Simulation summary

| compound | symmetry | functional | result |
|---|---|---|---|
| La(SeO4)F | C2/m | r2SCAN shifted to the HSE06 gap | refractive index for 589 nm light polarised parallel to the b-axis 1.64; index of refraction at 589 nm for light polarized perpendicular to the ab-plane 1.69; na(589 nm) 1.69 |
| C15H10N4 | P-1 | HSE06 hybrid DFT | calculated Eg 1.40 eV |
| L21 Ni2ZrAl | - | r2SCAN meta-GGA | mean Bader basin volume V_Bader of Ni 16.9 Å³; mean Bader basin volume V_Bader of Zr 12.8 Å³; mean Bader basin volume V_Bader of Al 9.6 Å³ |
| CaIn2Bi2 | I4/mmm | r2SCAN+rVV10 | interband contribution to ε2 at 0.5 eV 24; interband contribution to ε2 at 0.75 eV 26; interband contribution to ε2 at 1 eV 26; interband contribution to ε2 at 1.25 eV 26; interband contribution to ε2 at 1.5 eV 37; interband contribution to ε2 at 2 eV 17 |
| CaTiF5 | C2/c | r2SCAN+U | K0 78 GPa |
| MnIn2SbO8 | Cmmm | r2SCAN+U | electronic density of states at the Fermi level N(EF) 0.17 per eV per atom |
| Sc2MnGe2 | C2/m | r2SCAN meta-GGA | elastic modulus c11 155 GPa; elastic modulus c12 60.8 GPa; elastic modulus c13 47.8 GPa; elastic modulus c22 181 GPa; elastic modulus c23 53.5 GPa; elastic modulus c33 190 GPa |
| Fe2Pd8As | C2/m | r2SCAN meta-GGA | plasma frequency ωp 3.61 eV; Fermi velocity vF (rms) 3.74 ×10⁵ m/s; electrical resistivity times electron MFP 16.9 ×10⁻¹⁶ Ω m²; minimum plasma frequency 3.45 eV; largest principal value of ωp 3.88 eV; resistivity × MFP along the best axis 15.3 ×10⁻¹⁶ Ω m² |
| Ca3Ag2Zn9 | Immm | r2SCAN meta-GGA | real permittivity ε′ at 633 nm -17; imaginary part of the dielectric function at 633 nm 15 |
| CrPd8 | I4/mmm | r2SCAN meta-GGA | d ln M/d ln V 0.81; inverse volume compressibility 178 GPa |
| Y4Bi3Te | I4/mmm | r2SCAN+rVV10 | cell volume per atom 30.6 Å3/atom |
| LiCu3TiSe4 | P-43m | r2SCAN meta-GGA | electron effective mass 1.60 m_0 |
| Li2PdGa | F-43m | r2SCAN meta-GGA | electronic density of states at the Fermi level N(EF) 0.34 per eV per atom |
| ZrPd8Bi2 | P-1 | r2SCAN meta-GGA | number of electrons in occupied 6p states per Bi atom 3.1; DOS-weighted average of E − EF over occupied Bi 6p states -4.28 eV |
| CaYPt | Pnma | r2SCAN meta-GGA | 400–700 nm absorption cross section per volume of a sphere in water in the small-particle limit 28 μm²/μm³; 700–1350 nm absorption cross section per volume of a sphere in water in the small-particle limit 6.4 μm²/μm³ |
| Ca3Co(CN)3 | P63/m | r2SCAN meta-GGA | electron effective mass 0.91 m_0 |